DFT results

largely disordered NiPb on amorphous Al2O3 with 2 O/nm² between them
functional: r2SCAN with HSE06 band edges
remark: a learned potential made the glass; doubtful
hole barrier height: 3.785 eV

L12 CuAu3(100)/TiO2(100) [P42/mnm] interface
functional: r2SCAN+rVV10
shortest distance across the interface: 1.97 Å
dipole potential step across the interface: -0.52 eV